DFT results

1. Hg3Pb3SeTe5 (Cm): PBEsol (remark: doubtful) electron band mass 0.23 m_0
2. CrH3Li3O3 (R3): MACE-MPA-0 (machine-learned potential) min. optical phonon freq. at Γ (imag. as negative) -359.3 cm-1